Calculations on the reaction Ru(cyclo[CCHCHCHCHCH])(chd)* → Ru(chd)* + cyclo[CCHCHCHCHCH]* on Al/Ru-terminated RuAl(110) (chd: 1,3-cyclohexadiene) with rev-vdW-DF2 (remark: this method missed its lab check; an adsorbate's ring lies on the surface, and has nearly left its metal) yield an activation barrier from the adsorbed reactant of 1.30 eV.
Calculations on the reaction AlMe3 → AlMe2* + Me* (dissociative adsorption) on uncovered InP(110) surface (periodic surface cell, 1.47 nm²) with r²SCAN+rVV10 yield a length of the new Al-P bond in the product of 2.32 Å and a length of the new C-In bond in the product of 2.17 Å.